compound & space group & case & observed & theory & remark & result \\
\hline
HfSSe & P3m1 & - & - & rev-vdW-DF2 & - & lowest ω$_{opt}$(Γ) (< 0 if imaginary) 106.6 cm^-1 \\
TiGeSi$_2$O$_8$ & Immm & - & - & rigid-ion Morse (force field) & - & lowest ω$_{opt}$(Γ) (< 0 if imaginary) 121.4 cm^-1 \\
hexagonal close-packed ruthenium & - & -3% isotropic strain within the (10$\bar{1}$0) plane & - & GGA-PBE & - & lowest ω$_{opt}$(Γ) (< 0 if imaginary) 207.4 cm^-1 \\
HfWO$_4$ & Cmmm & - & - & PET-OMat-S (machine-learned potential) & doubtful: it relaxed to a cell whose proportions differ from the given one's by over 8% & lowest ω$_{opt}$(Γ) (< 0 if imaginary) -387.3 cm^-1 \\
InY$_2$N$_3$ & P$\bar{3}$m1 & - & - & r2SCAN meta-GGA & - & lowest ω$_{opt}$(Γ) (< 0 if imaginary) 96.42 cm^-1; average electronic part of the relative permittivity 7.959 \\
BaCaNb2O6 & Fm-3m & - & - & MACE-MPA-0 (machine-learned potential) & - & lowest ω$_{opt}$(Γ) (< 0 if imaginary) -151.8 cm^-1 \\
rhombohedral Sb & R-3m & -1.2% biaxial strain in the (0001) plane & - & PBE+D3 & - & lowest ω$_{opt}$(Γ) (< 0 if imaginary) 110.2 cm^-1 \\
TiO2 & Fd-3m & -2.25% biaxial strain in the (110) plane, other dimensions held & unstrained TiO2 (phase not stated): refractive index = 2.586; unstrained TiO2 (rutile, P42/mnm): electronic permittivity = 7.37 (weighted mean over directions) & GGA-PBEsol & - & lowest ω$_{opt}$(Γ) (< 0 if imaginary) -128.6 cm^-1; average electronic part of the relative permittivity 3.193; static refractive index n(0) averaged over directions 1.787 \\
ReSSe & P-3m1 & - & - & optB88-vdW & - & lowest ω$_{opt}$(Γ) (< 0 if imaginary) 29.15 cm^-1 \\
BaSrZr2O6 & Fm-3m & - & - & SevenNet-l3i5 (machine-learned potential) & - & lowest ω$_{opt}$(Γ) (< 0 if imaginary) -136.4 cm^-1 \\
TiSi & Cmmm & +2% biaxial strain in the (001) plane, other dimensions held & - & GGA-PBE & - & lowest ω$_{opt}$(Γ) (< 0 if imaginary) 115.3 cm^-1 \\
InAg & P$\bar{6}$m2 & +2.25% [11$\bar{2}$0] uniaxial strain, lateral dimensions fixed & - & PET-MAD-S 1.6 (machine-learned potential) & - & lowest ω$_{opt}$(Γ) (< 0 if imaginary) 67.68 cm^-1 \\